First-principles data

Task: estimate the LDA result for MgCuInTe3 [Cm].
Answer: mean electron effective mass 0.06 m_e

Q: What does HLE16 give for In2Se5 [I4/m, no. 87]?
A: The mean electron effective mass is 0.34 m_e.

Q: What does r2SCAN give for BaO4IBr [Aea2, no. 41]?
A: The mean electron effective mass is 0.82 m_e.

Q: What does r2SCAN give for SrTlAlTeSe3 [Aem2, no. 39]?
A: The mean electron effective mass is 0.18 m_e.

Task: estimate the HSE06 result for KHClI [Pm, no. 6].
Answer: mean electron effective mass 0.43 m_e

Task: estimate the r2SCAN result for CaMnSiCO6 [R3, no. 146].
Answer: mean electron effective mass 0.65 m_e

Q: What does PBEsol give for KAuSe [Cmcm, no. 63]?
A: The mean electron effective mass is 0.36 m_e.

Task: estimate the r2SCAN result for Rb4SSe [P4/mmm, no. 123].
Answer: mean electron effective mass 0.34 m_e